Q: What does r2SCAN+U+rVV10 give for rhombohedral BiCl₈Co₂Cs (R3̄, No. 148)?
A: The electron effective mass is 13.00 m_e.

Q: What does r2SCAN+rVV10 give for monoclinic Ce₂Cs₃S₆Sc (C2/m, No. 12)?
A: The electron effective mass is 0.67 m_e.

Q: What does r2SCAN+U+rVV10 give for monoclinic Br₅CaKMn (C2/c, No. 15)?
A: The electron effective mass is 2.60 m_e.

Q: What does r²SCAN give for cubic Cu₆GdNaO₈ (Pm3̄, No. 200)?
A: The electron effective mass is 1.40 m_e.

Q: What does r2SCAN+rVV10 give for triclinic Br₂PdSe₆ (P1̄, No. 2)?
A: The electron effective mass is 0.95 m_e.

Task: estimate the r²SCAN result for tetragonal Cu₂O₄Ra (I4₁/a, No. 88).
Answer: electron effective mass 9.10 m_e

Task: estimate the r²SCAN result for orthorhombic Fe₃O₃S₂Sr₂ (Pbam, No. 55).
Answer: electron effective mass 22.00 m_e

Task: estimate the r2SCAN+U result for monoclinic MoNaO₅Si (C2/c, No. 15).
Answer: electron effective mass 1.50 m_e

Q: What does r2SCAN+U give for triclinic Ni₆O₇ (P1̄, No. 2)?
A: The electron effective mass is 2.40 m_e.

Task: estimate the r²SCAN result for monoclinic Am₂O₆ScTa (P2₁/c, No. 14).
Answer: electron effective mass 0.87 m_e

Task: estimate the r²SCAN result for monoclinic F₇HfRb₃ (Cm, No. 8).
Answer: electron effective mass 0.61 m_e

Q: What does r2SCAN+rVV10 give for triclinic C₁₄H₁₅NO₂S (P1̄, No. 2)?
A: The electron effective mass is 11.00 m_e.

Task: estimate the r2SCAN+rVV10 result for rhombohedral Cl₆CsNa₂Y (R3, No. 146).
Answer: electron effective mass 9.40 m_e

Task: estimate the r²SCAN result for rhombohedral O₆PoRa₂Sr (R3̄, No. 148).
Answer: electron effective mass 0.51 m_e

Task: estimate the r²SCAN result for tetragonal Al₆Ca₄O₁₆W (I4̄, No. 82).
Answer: electron effective mass 0.56 m_e

Q: What does r2SCAN+rVV10 give for triclinic C₁₂H₁₄N₂NiO₈ (P1̄, No. 2)?
A: The electron effective mass is 5.20 m_e.